First-principles data

According to r2SCAN, CaCoGe [Pnma] (at 6 GPa) has a density of 5.829 g/cm³, a mean distance to the nearest neighbour of 2.496 Å and a shortest distance from Co to another atom of 2.342 Å. According to HSE06, KScSeTe [R3m] has a density of 4.125 g/cm³, a mean distance to the nearest neighbour of 2.942 Å, a lattice constant a of 4.136 Å, a lattice constant c of 23.69 Å and a mean distance from the Sc site to its 6 nearest neighbours of 2.849 Å. At the PBEsol level, Nb7Ru [Im-3m] shows a density of 9.256 g/cm³, a mean distance to the nearest neighbour of 2.797 Å, a lattice constant a of 6.460 Å and a mean distance from the Nb site to its 8 nearest neighbours of 2.797 Å. At the r2SCAN level, LaCoIn6 [P4/mmm] shows a density of 7.606 g/cm³, a mean distance to the nearest neighbour of 2.801 Å, a lattice constant a of 4.521 Å, a lattice constant c of 9.473 Å and a mean distance from the In site to its 5 nearest neighbours of 2.869 Å.